B1 BeS by rVV10 → heat of formation -0.60 eV/atom; vs experiment: BeS (F-43m): formation enthalpy = -55.8 kcal/mol (298 K)
Sc<sub>2</sub>S in P6<sub>3</sub>mc by rMS-RPBEl → V/N 21.2 Å³/atom
HfRu2B2 in I4/mmm, at 4 GPa by PBEsol → N(E) within ~0.2 eV of E<sub>F</sub> 0.605 states/eV per atom
SnTi<sub>2</sub>S<sub>2</sub>Se<sub>4</sub> in C2 by optB88-vdW → computed E<sub>g</sub> 0.00 eV
Zr6MnIn2 in P-62m by SevenNet-l3i5 (machine-learned potential) → C<sub>11</sub> 140.6 GPa, C<sub>12</sub> 99.20 GPa, C<sub>13</sub> 91.77 GPa, C<sub>33</sub> 137.5 GPa, C<sub>44</sub> -5.23 GPa
ordered GaP<sub>0.5</sub>As<sub>0.25</sub>Sb<sub>0.25</sub> in P3m1, +2% [1-100] uniaxial strain, lateral dimensions fixed by GFN1-xTB (tight binding) → strain energy per atom 2.941 meV per atom, longitudinal stress in uniaxial tension (+) or compression (−) 1.946 GPa
AgHSe in Aem2 by r2SCAN+D3(BJ) → longest H bond length in the first coordination shell 1.471 Å
AgCoZnGa in F-43m by HSE03 → V/N 14.8 Å³/atom
VMn<sub>3</sub>Ge<sub>2</sub>C<sub>2</sub> in P3m1 by PBEsol+DMFT → largest long-lived d-shell local moment in the paramagnetic state 1.685 Bohr magnetons, largest equal-time local magnetic moment of any d shell 2.433 Bohr magnetons
Ca3NF3 in Pm-3m by HSE06 → computed E<sub>g</sub> 3.26 eV
FeB-type LaSi by PBEsol (remark: without LO-TO splitting) → top zone-centre optical mode 319 cm^-1
CsVS<sub>2</sub> in C2/c by vdW-DF-cx (remark: doubtful: it includes the strain energy of another functional's geometry) → heat of formation -1.20 eV/atom
SrAgBi in I41md, at 1 GPa by r2SCAN (remark: without LO-TO splitting) → top zone-centre optical mode 153 cm^-1
Cd<sub>4</sub>Zn<sub>3</sub>S<sub>6</sub>Se in R3m, biaxially strained by -1% in the (0001) plane by HSE06 (remark: without LO-TO splitting) → top zone-centre optical mode 335 cm^-1
Sn4STe3 in R-3m, +2% uniaxial strain along [11-20] by r2SCAN → V/N 30.3 Å³/atom
Ag2CdSnS4 in Pm by PET-OMAD-S (machine-learned potential) → V/N 24.0 Å³/atom
YScHf in I4mm by SevenNet-l3i5 (machine-learned potential) → heat of formation 0.11 eV/atom
W<sub>2</sub>IrCuAl<sub>2</sub> in F222 by PET-OMAD-S (machine-learned potential) → heat of formation -0.08 eV/atom
RhNiAl<sub>2</sub> in Cm by PBEsol → intrinsic resistivity at 300 K 12.6 micro-ohm cm
Ga<sub>2</sub>InN<sub>2</sub>As in P3m1 by PET-MAD-S 1.6 (machine-learned potential) → Voigt–Reuss–Hill shear modulus 49.19 GPa, Young's modulus E in the Hill approximation 128.7 GPa, C<sub>11</sub> 175.8 GPa, C<sub>12</sub> 75.07 GPa, C<sub>13</sub> 71.22 GPa, C<sub>33</sub> 223.6 GPa
CdPbGeO<sub>4</sub> in Pmc2<sub>1</sub> by r2SCAN+rVV10 → V/N 13.7 Å³/atom
ordered Mg<sub>0.5</sub>Hg<sub>0.5</sub>Te in Pmn2<sub>1</sub> by r2SCAN → lowest zone-centre optic mode frequency (negative when imaginary) 20.31 cm^-1
CdB<sub>2</sub>GeO<sub>6</sub> in R-3 by r2SCAN+rVV10 → V/N 9.6 Å³/atom
ZrCo<sub>4</sub>Cu in F-43m by AM05 → N(E) within ~0.4 eV of E<sub>F</sub> 1.243 states/eV per atom, DOS spin polarization near E<sub>F</sub> -56.66 %, max. atomic spin moment m<sub>s</sub> 1.132 Bohr magnetons
ordered Hf<sub>0.5</sub>Zr<sub>0.5</sub>SeTe in P-3m1 by HSE06 → N(E) within ~0.2 eV of E<sub>F</sub> 0.156 states/eV per atom
LiIrTe2 in P-3m1, +6.75% shear strain between [11-20] and [1-100] by HSE06 → computed E<sub>g</sub> 0.28 eV
BaCaLaNbO<sub>6</sub> in I-4 by r2SCAN → mean clamped-ion dielectric constant 4.458, orientationally averaged refractive index in the long-wavelength limit 2.111, signed birefringence (n<sub>ε</sub> − n<sub>ω</sub>) 0.033
TlIn<sub>3</sub>H<sub>4</sub>S<sub>4</sub> in P1 by LDA → m<sub>h</sub>* (harmonic average over directions) 1.305 m_e
TiAuIn in F-43m, +3% (001) biaxial strain, out-of-plane dimension fixed by PET-OMAD-S+D3(BJ) (machine-learned potential) → strain energy per atom 29.29 meV per atom, mean in-plane stress σ<sub>∥</sub> (positive = tensile) 7.152 GPa
V<sub>2</sub>MoSi in P4<sub>2</sub>/mmc by PBEsol → C<sub>33</sub> 431.6 GPa, C<sub>44</sub> 113.2 GPa, polycrystalline Poisson's ratio ν (Hill average) 0.267, isotropic aggregate V<sub>P</sub> 7.498 km/s, isotropic aggregate V<sub>S</sub> 4.226 km/s, Debye characteristic temperature from elastic data 592.2 K
ordered PbS<sub>0.25</sub>Se<sub>0.75</sub> in Pmmm by r2SCAN (remark: doubtful) → m<sub>h</sub>* (harmonic average over directions) 0.131 m_e
chalcopyrite CuInTe<sub>2</sub>, -1.5% (110) biaxial strain, out-of-plane dimension fixed by HSE06 → computed min. direct gap 1.091 eV, strain energy per atom 4.923 meV per atom, mean in-plane stress σ<sub>∥</sub> (positive = tensile) -1.769 GPa; vs experiment: unstrained CuInTe2 (chalcopyrite, I-42d): band gap = 0.96 eV (300 K)